formula  system  theory  remark  mean harmonic wavenumber weighted by IR intensity [1/cm]
hydroxylated (101) face of α-cristobalite SiO2 with 4.9 OH nm⁻² present as single silanols  band of the antisymmetric Si-O stretch of O bonded to Mg and two Si (mixed with the bend of OH bonded to Si; 2 modes per cell) at the reacting site before the step Mg-O-H* + Hf(NMe2)4 → Mg-O-Hf(NMe2)3* + HNMe2 (earlier: MgCp2 binds at O-H and loses Cp as CpH, then H2O replaces the grafted group's Cp with OH, releasing CpH), 1.6 nm² per periodic cell  rev-vdW-DF2  such values missed their lab check in r2SCAN+rVV10; other bonds also changed, which the equation doesn't show  955